DFT results

Compound & Symmetry & System & Functional & Chemical isomer shift of tin relative to SnO2 or CaSnO3 [mm/s] & ΔEQ(Sn) [mm/s] & Electric field gradient (EFG) Vzz at tin nuclei [×10²¹ V/m²] & η of the EFG at Sn \\
\hline
AuSnS2 & R-3m & 119Sn Mössbauer resonance & r²SCAN+rVV10 & 2.83 & -0.16 & 1.93 & 0.00 \\